We ran r2SCAN on La3B2 (R-3) and found that its magnetic moment per atom is 0.0 μB/atom. When Nb2ZrO5 (P-1, triclinic) is calculated with r2SCAN (remark: the magnetic order is undecided), the magnetic moment per atom is 0.0 μB/atom.